Computed values

| formula | method | remark | calculated gate dielectric bandgap [eV] |
|---|---|---|---|
| a-LaO1.09N0.27/ML MoTe2 insulator-semiconductor interface | dielectric-dependent PBE0 | a learned potential made the glass; this method failed its lab check | 3.208 |
| a-GaO0.91N0.39/GaN insulator-semiconductor interface | dielectric-dependent PBE0 | a learned potential made the glass | 3.331 |
| a-TaO1.82N0.45/InP insulator-semiconductor interface | dielectric-dependent PBE0 | a learned potential made the glass; this method failed its lab check | 4.175 |
| a-Hf0.7La0.3O1.35N0.34/GaN insulator-semiconductor interface | dielectric-dependent PBE0 | a learned potential made the glass | 4.382 |
| a-In0.6Y0.4O0.91N0.39/GaAs insulator-semiconductor interface | dielectric-dependent PBE0 | a learned potential made the glass; this method failed its lab check | 2.234 |
| amorphous Hf0.6Si0.4O2 on GaSb | dielectric-dependent PBE0 | a learned potential made the glass; this method failed its lab check | 7.372 |
| a-Y0.7Sc0.3O1.09N0.27/Ge insulator-semiconductor interface | dielectric-dependent PBE0 | a learned potential made the glass; this method failed its lab check | 4.187 |
| a-Nd0.6Sc0.4O1.5/4H-SiC insulator-semiconductor interface | dielectric-dependent PBE0 | a learned potential made the glass; 4f levels left out | 5.310 |
| a-Nb0.9Hf0.1O2.45/Ge insulator-semiconductor interface | dielectric-dependent PBE0 | a learned potential made the glass; this method failed its lab check | 5.354 |
| a-Nb0.8Ti0.2O1.46N0.63/4H-SiC insulator-semiconductor interface | dielectric-dependent PBE0 | a learned potential made the glass | 3.298 |
| amorphous Tm2O3 on monolayer WS2 | dielectric-dependent PBE0 | a learned potential made the glass; this method failed its lab check; 4f levels left out | 5.656 |
| a-Al0.7Nb0.3O1.8/ML WS2 insulator-semiconductor interface | dielectric-dependent PBE0 | a learned potential made the glass; this method failed its lab check | 5.992 |
| amorphous Al0.8Ca0.2O1.4 on monolayer WSe2 | dielectric-dependent PBE0 | a learned potential made the glass; this method failed its lab check | 6.987 |
| a-Si0.6La0.4O1.8/InGaAs2 insulator-semiconductor interface | dielectric-dependent PBE0 | a learned potential made the glass; this method failed its lab check | 7.354 |
| amorphous Ga0.8Al0.2O1.5 on GaN | dielectric-dependent PBE0 | a learned potential made the glass | 5.013 |
| amorphous Dy0.7Ta0.3O1.31N0.33 on 4H-SiC | dielectric-dependent PBE0 | a learned potential made the glass; 4f levels left out | 4.636 |